Calculated properties

We ran r²SCAN on Pd6PtGa2 [No. 69] and found that its avg. Bader charge (Pd) is -0.18 e, its avg. Bader charge (Pt) is -0.45 e and its avg. Bader charge (Ga) is 0.77 e.

We ran r²SCAN on NiAl6 [Cmcm] and found that its avg. Bader charge (Ni) is -3.49 e and its avg. Bader charge (Al) is 0.58 e.

When La3Pd2Ag3 [No. 63] is calculated with r²SCAN, the avg. Bader charge (La) is 1.44 e, the avg. Bader charge (Pd) is -1.02 e and the avg. Bader charge (Ag) is -0.76 e.

We ran r²SCAN on Na3Pb2NbS6 [No. 12] and found that its avg. Bader charge (Na) is 0.87 e, its avg. Bader charge (Pb) is 1.09 e, its avg. Bader charge (Nb) is 2.08 e and its avg. Bader charge (S) is -1.14 e.

When TiPtZn [No. 189] is calculated with r²SCAN, the avg. Bader charge (Ti) is 1.43 e, the avg. Bader charge (Pt) is -1.51 e and the avg. Bader charge (Zn) is 0.08 e.

We ran r²SCAN on SrBeF4 [No. 14] and found that its avg. Bader charge (Sr) is 1.76 e, its avg. Bader charge (Be) is 1.78 e and its avg. Bader charge (F) is -0.88 e.

We ran r2SCAN+rVV10 on RbBaCl3 [No. 161] and found that its avg. Bader charge (Rb) is 0.87 e, its avg. Bader charge (Ba) is 1.61 e and its avg. Bader charge (Cl) is -0.83 e.

We ran r²SCAN on Hf3CoB7 [No. 63] and found that its avg. Bader charge (Hf) is 1.68 e, its avg. Bader charge (Co) is 0.22 e and its avg. Bader charge (B) is -0.75 e.

We ran r2SCAN+rVV10 on LaPSe [Pnma] and found that its avg. Bader charge (La) is 1.77 e, its avg. Bader charge (P) is -0.57 e and its avg. Bader charge (Se) is -1.20 e.

When Rb2CdGaSb2 [No. 72] is calculated with r2SCAN+rVV10, the avg. Bader charge (Rb) is 0.73 e, the avg. Bader charge (Cd) is 0.20 e, the avg. Bader charge (Ga) is 0.18 e and the avg. Bader charge (Sb) is -0.92 e.

We ran r2SCAN+rVV10 on La6RhSe5 [No. 12] and found that its avg. Bader charge (La) is 1.55 e, its avg. Bader charge (Rh) is -1.97 e and its avg. Bader charge (Se) is -1.46 e.

We ran r²SCAN on V6CoGa [No. 200] and found that its avg. Bader charge (V) is 0.46 e, its avg. Bader charge (Co) is -1.55 e and its avg. Bader charge (Ga) is -1.20 e.

We ran r²SCAN on Mg3Co3Si8 [No. 216] and found that its avg. Bader charge (Mg) is 1.57 e, its avg. Bader charge (Co) is -1.13 e and its avg. Bader charge (Si) is -0.15 e.

We ran r2SCAN+U on SnV2(PO4)3 [C2] and found that its avg. Bader charge (Sn) is 1.56 e, its avg. Bader charge (V) is 2.22 e, its avg. Bader charge (P) is 3.90 e and its avg. Bader charge (O) is -1.48 e.

We ran r2SCAN+rVV10 on HfZrSe4 [C2/m] and found that its avg. Bader charge (Hf) is 2.09 e, its avg. Bader charge (Zr) is 2.04 e and its avg. Bader charge (Se) is -1.03 e.

When RbPoO2(OH) [No. 2] is calculated with r²SCAN, the avg. Bader charge (Rb) is 0.87 e, the avg. Bader charge (Po) is 2.29 e, the avg. Bader charge (O) is -1.25 e and the avg. Bader charge (H) is 0.58 e.